DFT results

orthorhombic intermetallic Ti4VMo (Amm2) / r²SCAN / DOS within ~0.4 eV of E_F: 1.494 states/eV per atom
orthorhombic niobium molybdenum tin sulfide (NbMoSn2S8) (Pmm2), Ga_{Sn} defect (site 2 of 2), 1 of 4 replaced / r2SCAN+SOC / DOS within ~0.4 eV of E_F: 0.496 states/eV per atom
orthorhombic intermetallic Nb4CoAg2 (Cmmm) / LDA / DOS within ~0.4 eV of E_F: 1.072 states/eV per atom
tetragonal tantalum niobium antimonide (TaNb14Sb) (P4/mmm), neutral V_{Nb} defect (site 1 of 5), 32 atoms/cell / r²SCAN / DOS within ~0.4 eV of E_F: 1.062 states/eV per atom
tetragonal intermetallic BaMgGa3 (I-4m2), neutral B_{i} defect, 25 atoms/cell / r²SCAN / DOS within ~0.4 eV of E_F: 0.336 states/eV per atom
hexagonal magnesium antimonide (Mg7Sb) (P-6m2) / GGA-PBEsol (remark: doubtful) / DOS within ~0.4 eV of E_F: 0.439 states/eV per atom
trigonal strontium calcium zinc silicide (SrCaZn2Si2) (P-3m1), neutral Zn_{Si} defect, 24 atoms/cell / r2SCAN+SOC / DOS within ~0.4 eV of E_F: 0.295 states/eV per atom
orthorhombic indium bismuth telluride (In5Bi2Te) (Fmm2), neutral Bi_{Te} defect, 32 atoms/cell / GGA-PBEsol / DOS within ~0.4 eV of E_F: 0.428 states/eV per atom
trigonal dizirconium carbide (Zr2C) (P-3m1) / HSEsol / DOS within ~0.4 eV of E_F: 0.503 states/eV per atom
trigonal tantalum niobium vanadium nitride (TaNb2VN4) (P3m1) / GGA-PBEsol / DOS within ~0.4 eV of E_F: 0.169 states/eV per atom
tetragonal Sc8Se7N (I4/mmm), dopants far apart / MS1 / DOS within ~0.4 eV of E_F: 0.521 states/eV per atom
orthorhombic intermetallic LaCoIr (Imma), Pt_{Co} defect, 25% Pt-doped / LDA (VWN) / DOS within ~0.4 eV of E_F: 1.001 states/eV per atom
Ti5V3Al2N6 (P3m1), Bi substituting for Ti (site 2 of 5), 20% Bi / WC / DOS within ~0.4 eV of E_F: 0.430 states/eV per atom
trigonal hafnium zirconium titanium nitride (HfZrTi4N6) (P3m1), neutral V_{Ti} defect (site 3 of 4), 48 atoms/cell / HSE / DOS within ~0.4 eV of E_F: 0.287 states/eV per atom
tetragonal titanium tantalum antimonide (Ti5TaSb2) (P-4m2), neutral Ti_{Sb} defect, 32 atoms/cell / r²SCAN / DOS within ~0.4 eV of E_F: 1.262 states/eV per atom
tetragonal intermetallic Ba4SrAu5 (P4/mmm), Cd_{Au} defect (site 1 of 3), 20% Cd-doped / LDA / DOS within ~0.4 eV of E_F: 0.762 states/eV per atom